First-principles data

triclinic C20H26O16Zn2 (space group P-1, triclinic), (1-10)-oriented surface, terminated by CH2O (out of CH3O2), with C2H2 beneath, from the bulk band edges by r2SCAN+rVV10 => ionization energy 6.13 eV
rhombohedral CdGaAsS (space group R3m, rhombohedral), Li atom occupying a Cd lattice site (Li_Cd) by r2SCAN with HSE06 band edges (remark: further charges may be stable) => transition level above valence band (0/-1) 0.22 eV, transition level below conduction band (0/-1) 1.17 eV
rhombohedral SrZrAs2 (space group R-3m, rhombohedral), (0001)-oriented surface, terminated by a half-occupied layer of Sr, with As beneath by r2SCAN+rVV10 => work function 1.97 eV
hexagonal Ca10V3O12(PO4)3F2 (space group P-6, hexagonal), (10-11)-oriented surface, O-terminated, with a half-occupied layer of Ca, O, O and CaVO beneath, from the bulk band edges by DFT-r2SCAN => electron affinity 2.50 eV
Ca2RhCuIn (space group Imm2), (110) surface, ending in Ca over RhCu by DFT-r2SCAN => work function 2.49 eV
beta-Fe2O(PO4), (110)-oriented surface, terminated by a half-occupied layer of Fe2O4, with OP, Fe2O4 and OP, pattern: 2 of 2 that end so beneath by DFT-r2SCAN => surface energy 1.28 J/m²
orthorhombic Hg2GeO4 (space group Fddd, orthorhombic), (111)-oriented surface, Hg-terminated, with O beneath, from the bulk band edges by DFT-HSE06 => electron affinity 5.19 eV
orthorhombic CoPd5 (space group Cmmm, orthorhombic), (001)-oriented surface, CoPd2-terminated, with 3 Pd beneath by DFT-r2SCAN => work function 4.84 eV
ZnS (space group F-43m), Hf migration by the interstitial mechanism, zinc-blende, charge +2 by DFT-HSE06 => migration barrier (in all three dimensions) 0.76 eV
monoclinic Y3BiO3 (space group C2/m, monoclinic), Cr atom occupying an Y lattice site (Cr_Y), 4i site at (0.13, 0, 0.9), under the growth conditions most favorable for the defect by r2SCAN with HSE06 band edges (remark: further charges may be stable) => formation energy with Fermi level at valence band top (charge -1) 1.60 eV, formation energy with Fermi level at valence band top (charge -2) 1.86 eV
orthorhombic ScAsO4 (space group Cmcm, orthorhombic), (011)-oriented surface, terminated by 4 O, with As beneath, from the bulk band edges by DFT-r2SCAN => ionization energy 8.32 eV
orthorhombic Cd4SeS3 (space group Pmn2_1, orthorhombic), antisite Se on the Cd sublattice (Se_Cd), on the 4b lattice site at 0.24, 0.66, 0.98 by DD-RSH-CAM => transition level above valence band (+2/+1) 0.58 eV, transition level below conduction band (+2/+1) 2.03 eV, transition level above valence band (+1/0) 0.97 eV, transition level below conduction band (+1/0) 1.64 eV, transition level above valence band (0/-1) 2.30 eV, transition level below conduction band (0/-1) 0.31 eV
monoclinic HfO2, complex of a Ca atom occupying a Hf lattice site and a W atom occupying a Hf lattice site (Ca_Hf–W_Hf) by DFT-r2SCAN => lowest energy found relative to the nearest pair (charge 0, 4.54 Å apart) 0.56 eV
Bi2WO6 (space group C2/m), (20-1) surface, ending in O over O and Bi, from the bulk band edges by DFT-HSE06 => electron affinity 4.27 eV
orthorhombic SbAsSe3 (space group Pnma, orthorhombic), Se interstitial (Se_i), in the growth environment that most promotes this defect by r2SCAN+rVV10 with HSE06 band edges => formation energy with Fermi level in mid gap 1.42 eV
BaZnGeSe4 (space group Ama2), (010) surface, ending in half a plane of Ba over Se by r2SCAN+rVV10 => outer atoms move out from slab middle (Ba) -0.52 Å